{"formula": "a-Si₃N₄ with 4.3 NH₂/nm² and 4.3 NH/nm²", "case": "tetrakis(tert-butoxo)hafnium adsorbed on a full inhibitor layer of acetylacetone (enol) (bound by Hacac + NH2* → C5H7O2* + NH3; 3.4 per nm²), 1.16 nm² cell", "xc": "ωB97M-V//r2SCAN+rVV10", "remark": "not checked against measurements; crowded by its periodic images; one patch of a glass that a learned potential made; the slab has a lower form", "E_ads of the molecule (negative = bound) [eV]": -1.16}